Calculated properties

| crystal | space group | system | method | remark | result |
|---|---|---|---|---|---|
| Cd1 O2 Zn1 | Pna2_1, orthorhombic | (100) surface, 8.8 Å thick | HSE06 | - | calculated Eg 1.9 eV |
| YAlGe | I4/mmm | Hf substituting for Y, 1 in 10 | r²SCAN | - | D(E) averaged from about 0.4 eV below to about 0.4 eV above EF 0.389 states/eV per atom |
| K2 Pt1 Sb2 | Cmcm, orthorhombic | (100) surface, 10.3 Å thick | r²SCAN+rVV10 | - | surface energy γ 0.4 J/m² |
| Co4 Ga3 Ta1 | I4/mmm, tetragonal | - | r²SCAN+rVV10 | - | formation energy -0.3 eV atom⁻¹ |
| Mg1 Ni2 Sb1 | Fm-3m, cubic | (110) surface, 10.8 Å thick | TM | doubtful: it includes the strain energy of another functional's geometry | surface energy γ 1.2 J/m² |
| Al7 La6 | R-3m, rhombohedral | Y-for-La substitution (YLa) (16-fold site), substitution level 1/12 | PBEsol | - | cell length a 5.770 Å; lattice parameter c 32.48 Å; avg. dopant–NN distance (16 neighbors) 3.356 Å; relative change in volume per atom -1.081 % |
| Cr1 K1 O2 | P6_3/mmc, hexagonal | (11-20) surface, 7.6 Å thick | r²SCAN | not the ground state | ionisation energy 1.9 eV |
| Ca1 P2 Pd4 | P4_2/mnm, tetragonal | (001) surface, 7.4 Å thick | HSE06 | - | D(E) averaged from about 0.2 eV below to about 0.2 eV above EF 0.624 states/eV per atom |
| Cu1 Fe3 Sc2 | P6_3/mmc, hexagonal | - | HSE06 | - | net spin moment 1.0 Bohr magnetons per atom |
| Ag1 Cu2 Y5 | I4/mcm, tetragonal | neutral Y monovacancy (VY) (12-fold site), 32-atom supercell | TM | - | D(E) averaged from about 0.4 eV below to about 0.4 eV above EF 1.225 states/eV per atom |
| Fe1 Nb2 V3 | R-3m, rhombohedral | Mo-for-Fe substitution (Mo_Fe), substitution level 1/4 | MACE-MPA-0 (machine-learned potential) | - | substitutional energy 0.2 eV |
| Al1 Ru3 Ta4 | P4/mmm, tetragonal | (110) surface, 6.3 Å thick | HSEsol | - | D(E) averaged from about 0.2 eV below to about 0.2 eV above EF 0.494 states/eV per atom |
| B2 N1 P1 | P-4m2, tetragonal | (100) surface, 7.2 Å thick | PBEsol+D3(BJ) | - | CBM depth below vacuum 4.7 eV |
| In2PbF4 | I4/mmm | sheet, 3 layers | r²SCAN+rVV10 | - | calculated Eg 1.1 eV |
| Rb2SSe2 | Cmc21 | - | r²SCAN | - | bulk elastic modulus 14 GPa |
| Al5 Ba5 Si1 | P-6m2, hexagonal | La-for-Ba substitution (LaBa) (5-fold site), substitution level 1/15 | HSE06 | - | D(E) averaged from about 0.4 eV below to about 0.4 eV above EF 0.301 states/eV per atom |